{"compound": "monoclinic C7H10O5", "space_group": "#4", "system": "at 2 gigapascals", "method": "DD-RSH-CAM", "calculated minimum direct energy gap [eV]": 9.418}
{"compound": "tetragonal Ga8As7Sb", "space_group": "#121", "method": "M06", "calculated minimum direct energy gap [eV]": 1.384}
{"compound": "triclinic PbHgZn2Te2Se2", "space_group": "#1", "method": "hybrid DFT (HSE06)", "calculated minimum direct energy gap [eV]": 1.918, "hole effective mass (harmonic mean over directions) [m0]": 0.637}
{"compound": "zinc blende SiSn", "method": "WC", "calculated minimum direct energy gap [eV]": 0.522}
{"compound": "Cu4Cd2Ge2SeSTe6", "space_group": "Cm", "system": "+1.5% biaxial strain in the (001) plane", "method": "hybrid DFT (HSE06)", "calculated minimum direct energy gap [eV]": 0.744, "elastic strain energy [meV/atom]": 3.486, "half-trace of the in-plane stress tensor (compression negative) [GPa]": 1.513}
{"compound": "trigonal Sb2Te3", "space_group": "#164", "method": "HSE06+D3", "calculated minimum direct energy gap [eV]": 0.607}
{"compound": "trigonal W2Mo2Se3Te5", "space_group": "#156", "system": "biaxially strained by -4.5% in the (0001) plane", "method": "DFT-LDA", "calculated minimum direct energy gap [eV]": 0.814}
{"compound": "cubic K2LiGaF6", "space_group": "#225", "system": "at 7.5 gigapascals", "method": "GLLB-SC", "calculated minimum direct energy gap [eV]": 11.49}
{"compound": "orthorhombic C8O4Se2", "space_group": "#58", "system": "at 1 gigapascals", "method": "HSE06+D3", "calculated minimum direct energy gap [eV]": 2.082}
{"compound": "monoclinic In2S3", "space_group": "#9", "system": "[010] axis strained uniaxially by -4.5%", "method": "CAM-B3LYP", "calculated minimum direct energy gap [eV]": 5.386, "observed": "unstrained In2S3 (β, tetragonal, spinel type, I41/amd): smallest direct gap = 2.03 eV"}
{"compound": "monoclinic Y2Si2S7", "space_group": "#12", "method": "HSE03", "calculated minimum direct energy gap [eV]": 2.733}
{"compound": "orthorhombic HfTiO4", "space_group": "#65", "system": "at the lattice parameters of HfGeO4", "method": "hybrid DFT (HSE06)", "calculated minimum direct energy gap [eV]": 4.058, "GH [GPa]": 114.8, "Hill-averaged Young's modulus [GPa]": 304.1, "Poisson's ratio (Voigt–Reuss–Hill average)": 0.325, "aggregate compressional wave velocity VP [km/s]": 7.730, "vt (polycrystal) [km/s]": 3.936}